We ran r2SCAN meta-GGA on a Sr–Al defect pair (Sr_Hf–Al_Hf) in ordered Hf₀.₅Zr₀.₅O₂ (space group Pc) (polar orthorhombic phase, Hf and Zr in alternate (001) planes, charge -3, atom: Al with 5 O at 1.82 to 2.18 Å, part of the defect) and found that its ground-state partial charge on aluminum from Bader analysis is 2.50 e. We ran r2SCAN meta-GGA on a H–Si defect pair (Hᵢ–Si_Al) in rhombohedral lanthanum aluminium oxide (space group R-3c) (charge 0) and found that its Bader charge on a single Al atom at 4.2 Å from the defect centre is 2.52 e and its Bader charge on a single La atom at 5.1 Å from the defect centre is 2.13 e. We ran r2SCAN meta-GGA on a Nb–Al defect pair (Nb_Ti–Al_Ti) in tetragonal strontium titanium trioxide (space group I4/mcm) (charge 0, atom: Al with 6 O at 1.92 to 1.93 Å, part of the defect) and found that its ground-state partial charge on aluminum from Bader analysis is 2.52 e. When a Ca–Al defect pair (Ca_Hf–Al_Hf) in baddeleyite-type hafnium(IV) oxide (charge -3, atom: Al with 6 O at 1.82 to 2.17 Å, part of the defect) is calculated with r2SCAN meta-GGA, the ground-state partial charge on aluminum from Bader analysis is 2.52 e. When Al substituting for Hf in HfC (hafnium(IV) carbide) (space group Fm-3m) is calculated with r2SCAN meta-GGA, the Al Bader charge is 2.42 e, the Al magnetic moment is 0 μ_B, the Ω_rel is -3.8 Å³ and the minimum Al-C distance is 2.30 angstrom. We ran r2SCAN on r2SCAN+rVV10 geometries on a surface Al atom (bonded to 5 O, and to N of the adsorbate; 1.9 Å below the adsorbate-free surface's top heavy atom) beside intact adsorbed (3-aminopropyl)triethoxysilane on Al₂O₃ (amorphous, 7.2 surface OH per nm²) (coverage 0.45 per nm²) (remark: one small patch, and a learned potential made the glass; the surface is metastable, as it has a lower form) and found that its initial-state Bader charge of Al (no core hole) is 2.51 e and its Bader charge on Al in the core-hole state, including the charge of the hole is 2.93 e. We ran r2SCAN meta-GGA on an Al–Ag defect pair (Al_Zn–Ag_Zn) in wurtzite zinc monoxide (space group P6₃mc) (charge 0, atom: Al with 4 O at 1.74 to 1.80 Å, part of the defect) and found that its ground-state partial charge on aluminum from Bader analysis is 2.47 e. When a surface Al atom (bonded to 7 Al, and to O of the adsorbate; 0.2 Å above the adsorbate-free surface's top heavy atom; one of 2 alike) beside intact adsorbed CO2 on clean Al(111) surface (coverage 0.91 per nm²) is calculated with r2SCAN on r2SCAN+rVV10 geometries (remark: at best metastable, as a reacted form is lower), the initial-state Bader charge of Al (no core hole) is 0.69 e and the Bader charge on Al in the core-hole state, including the charge of the hole is -0.55 e.